DFT results

[r2SCAN+rVV10] β-Si3N4(0001) functionalized with NH2 at 6.0/nm² and NH at 6.0/nm², band of the N-H stretch of weakly hydrogen-bonded NH bonded to two Si (3 modes per cell) at the reacting site before the step N-H* + HfBr4 → N-HfBr3* + HBr, 1.5 nm² supercell: average length of the bonds undergoing the stretching vibration = 1.021 Å, bond-projected interatomic force constant in Cartesian coordinates = 38.1 eV/Å², hydrogen-bonded H···N separation = 2.24 Å